Calculated properties

compound; space group; method; formation energy [eV/atom]
tetragonal Au3 P1 Se4; I-42m, tetragonal; SevenNet-0 (machine-learned potential); 0.0